DFT results

[DFT (PBEsol)] InGa2N3 in C2221: volume = 13 Å³ per atom
[r2SCAN meta-GGA] SnRuSr2O6 in P4/mmm, at 5 GPa: net magnetic moment = 0.2 μB per atom
[r2SCAN meta-GGA] CuCd2GaSe4 in I-42m: calculated band gap = 0.5 eV
[revTPSS] Cd2Ge in Fm-3m: volume = 22 Å³ per atom
[MACE-MPA-0 (machine-learned potential)] CoZrHfP in P2_1/m: shear modulus (Hill average) = 66.44 GPa, Young's modulus (Hill average) = 172.2 GPa, Poisson's ratio (Hill average) = 0.296, longitudinal speed of sound in a polycrystal = 5.004 km/s, transverse speed of sound in a polycrystal = 2.693 km/s, elastic Debye temperature = 353.1 K
[Tersoff (force field)] Si5C3 in P-43m, -1.5% biaxial strain in the (001) plane: energy relative to the unstrained cell = 8.113 meV/atom, mean in-plane stress, positive in tension = -7.018 GPa
[LDA (VWN)] In4Se3 in R-3m, on the lattice of Bi4Se3: density of states within about 0.2 eV of the Fermi level = 0.443 states/eV per atom
[rev-vdW-DF2] GeBi3SbS7 in P3m1: formation energy = -0.4 eV per atom
[DFT (PBEsol)] Mg2SiO4 in P-3m1, +1% uniaxial strain along [0001]: lowest optical phonon at the zone centre (negative if imaginary) = 142.7 cm⁻¹
[DFT (PBEsol)] PbGe5 in C2/m, -1.5% uniaxial strain along [100]: volume = 26 Å³ per atom
[DFT (PBE)] stishovite (SiO2) (remark: doubtful: it includes the strain energy of another functional's geometry): energy relative to the I-4m2 structure = 92.15 meV/atom
[HSE06@PBE] CaLi4Se2I2 in P4/mmm: calculated smallest direct gap = 3.601 eV
[PET-OMAD-S (machine-learned potential)] ordered W0.25Mo0.75S2 in P-6m2 (remark: doubtful: it includes the strain energy of another functional's geometry): formation energy = -1.0 eV per atom
[DFT-LDA] ordered Cd0.5Zn0.5O in R3m: volume = 13 Å³ per atom
[PET-OMAD-S (machine-learned potential)] Al2Hf5C3 in R-3m, -3.6% uniaxial strain along [11-20], other dimensions held: energy relative to the unstrained cell = 18.54 meV/atom, uniaxial stress, positive in tension = -10.89 GPa
[DFT (PBE)] GaFe3Ti2 in P6_3/mmc (remark: doubtful): volume = 13 Å³ per atom